Computed values

Within vdW-DF2, MoOCl4 adsorbed on bare Cu(111) (coverage 1.14 per nm², intact) (remark: at best metastable, as a reacted form is lower in r2SCAN+rVV10) is found to have a shortest interfacial Cl-Cu bond, adsorbate Cl to substrate Cu of 2.54 Å.